Computed values

formula	space group	method	remark	density of states within about 0.2 eV of the Fermi level [states/eV per atom]	mean Fermi velocity [10⁵ m/s]	spin polarisation near the Fermi level [%]	largest spin moment on one atom [μB]	measured
intermetallic MnFePtNi	Pmmm	DFT (PBE)	not the ground state	1.094	2.995	28.28	2.654	-
L12 Pd3Fe	-	SCAN	-	0.610	3.948	-50.64	3.523	ordered moment = 2.73 μB (AuCu3 type, for Fe, literature value, atomic order possibly incomplete)